formula	space group	system	method	cell volume per atom [Å³ per atom]
CABB double perovskite	-	at 2 GPa	r2SCAN meta-GGA	34
AuInTe2	P1	-0.8% biaxial strain in the (001) plane	DFT (PBEsol)	29
barium divanadate	C2/m	-	r2SCAN+D3(BJ)	18
SrCaPt3Zn	R3m	-0.75% uniaxial strain along [1-100]	DFT-LDA	18